First-principles data

We ran r2SCAN on Fe6CoPt intermetallic (space group P4/mmm) (+1.6% biaxial strain in the (100) plane) and found that its density of states within about 0.2 eV of the Fermi level is 0.419 states/eV per atom, its spin polarisation near the Fermi level is -39.39 % and its largest spin moment on one atom is 2.968 μB.
When a sheet of VSeTe is calculated with PBE (remark: doubtful), the ionization energy is 5.3 eV.